First-principles data

formula	space group	system	theory	remark	result
Pd2Cu	I4/mmm	Fe substituting for Cu, 1 in 9	r2SCAN	doubtful	net spin magnetization integrated over the cell 5.172 Bohr magnetons
SrAu4Sn	F-43m, No. 216	Ni substituting for Au, on 1 of 16 sublattice sites	PBEsol+SOC	doubtful	net spin magnetization integrated over the cell 0.468 Bohr magnetons; max. atomic spin moment ms 0.135 Bohr magnetons; largest orbital moment magnitude on any atom 0.017 Bohr magnetons
La4N2Se3	C2/c, No. 15	Ge substituting for N, doped with 12.5% germanium	r2SCAN+D3(BJ)-ATM	-	net spin magnetization integrated over the cell 1 Bohr magnetons; max. atomic spin moment ms 0.356 Bohr magnetons
CsHPtF6	C2, No. 5	Fe substituting for Pt, on 1 of 4 sublattice sites	r2SCAN	-	net spin magnetization integrated over the cell 4 Bohr magnetons; max. atomic spin moment ms 3.178 Bohr magnetons
La3MoO6	R-3, No. 148	neutral Cu in an interstitial position, simulation box of 40 atoms	r2SCAN+D3(BJ)	not the ground state	net spin magnetization integrated over the cell 11 Bohr magnetons; max. atomic spin moment ms 1.948 Bohr magnetons
La3TiAlS7	P63	Si substituting for Al, 1 in 4	HSE06	-	net spin magnetization integrated over the cell 7 Bohr magnetons; max. atomic spin moment ms 1.506 Bohr magnetons
Te4O9	R-3, No. 148	Li substituting for Te (6-fold site), on 1 of 8 sublattice sites	r2SCAN+rVV10	-	net spin magnetization integrated over the cell 0.999 Bohr magnetons; max. atomic spin moment ms 0.062 Bohr magnetons
ordered MoS1.5Te0.5	C2/m, No. 12	neutral Mo antisite on the Te site, simulation box of 24 atoms	r2SCAN	-	net spin magnetization integrated over the cell 2 Bohr magnetons; max. atomic spin moment ms 2.014 Bohr magnetons
Cs2Tl3Br5	C2/m, No. 12	Se substituting for Br (next to 2 Tl), on 1 of 15 sublattice sites	WC	-	net spin magnetization integrated over the cell 1 Bohr magnetons; max. atomic spin moment ms 0.353 Bohr magnetons
2H-tungsten diselenide	-	Fe substituting for W, on 1 of 8 sublattice sites	rVV10	-	net spin magnetization integrated over the cell 2 Bohr magnetons; max. atomic spin moment ms 1.977 Bohr magnetons
LiZrNiIn	F-43m, No. 216	Cu substituting for Ni, on 1 of 8 sublattice sites	PBEsol	doubtful	net spin magnetization integrated over the cell 0.204 Bohr magnetons; max. atomic spin moment ms 0.019 Bohr magnetons
CoIn	P6/mmm, No. 191	Mg substituting for In (site 2 of 2), on 1 of 18 sublattice sites	PBEsol	doubtful	net spin magnetization integrated over the cell 17.02 Bohr magnetons
ordered Ge0.125Si0.875	P-4m2, No. 115	Co substituting for Si (site 3 of 4), on 1 of 28 sublattice sites	r2SCAN	-	net spin magnetization integrated over the cell 0.999 Bohr magnetons; max. atomic spin moment ms 0.950 Bohr magnetons
Cd5HgS2Se4	P3, No. 143	Ag substituting for Cd (next to 1 S and 3 Se), on 1 of 15 sublattice sites	r2SCAN	doubtful	net spin magnetization integrated over the cell 0.500 Bohr magnetons; max. atomic spin moment ms 0.074 Bohr magnetons
rhombohedral ScCuO2	-	Ti substituting for Sc, on 1 of 13 sublattice sites	r2SCAN+D3(BJ)-ATM	-	net spin magnetization integrated over the cell 1 Bohr magnetons
Cs2NaVCl6	Fm-3m, No. 225	Te substituting for Cl, doped with 16.7% tellurium	HSE06	-	net spin magnetization integrated over the cell 1 Bohr magnetons; max. atomic spin moment ms 1.934 Bohr magnetons
epsilon-cobalt monosilicide	-	Fe substituting for Si, on 1 of 16 sublattice sites	r2SCAN+rVV10	doubtful: the moment doesn't fit the electron count, so bands are partly filled on this k-mesh	net spin magnetization integrated over the cell 5.556 Bohr magnetons; max. atomic spin moment ms 3.153 Bohr magnetons
K2BaThS4	P2/m, No. 10	Cl substituting for S (next to 2 Ba, 3 K and 1 Th), on 1 of 16 sublattice sites	r2SCAN	doubtful: the moment doesn't fit the electron count, so bands are partly filled on this k-mesh	net spin magnetization integrated over the cell 0.667 Bohr magnetons; max. atomic spin moment ms 0.054 Bohr magnetons
Sr2CuO2At	R-3m	Co substituting for Cu, 1 in 4	PBEsol	-	net spin magnetization integrated over the cell 2 Bohr magnetons; max. atomic spin moment ms 1.692 Bohr magnetons
Ag2ZnSiO4	Pc, No. 7	As substituting for O (site 1 of 4), on 1 of 16 sublattice sites	HLE16	-	net spin magnetization integrated over the cell 1 Bohr magnetons; max. atomic spin moment ms 0.332 Bohr magnetons
3R delafossite YCuO2	-	Co substituting for Cu, on 1 of 7 sublattice sites	LDA+U	-	net spin magnetization integrated over the cell 2 Bohr magnetons; max. atomic spin moment ms 1.976 Bohr magnetons
MgVO3	Cmcm	Co substituting for Mg, 1 in 6	PBEsol	doubtful: the moment doesn't fit the electron count, so bands are partly filled on this k-mesh	net spin magnetization integrated over the cell 8.281 Bohr magnetons; max. atomic spin moment ms 2.195 Bohr magnetons
V2Sn2S5Se3	Pm, No. 6	Cl substituting for Se (site 2 of 3), on 1 of 6 sublattice sites	rVV10	-	net spin magnetization integrated over the cell 4.022 Bohr magnetons; max. atomic spin moment ms 1.195 Bohr magnetons
Co7Al	Fm-3m, No. 225	neutral B in an interstitial position, simulation box of 32 atoms	LDA	doubtful	net spin magnetization integrated over the cell 34.41 Bohr magnetons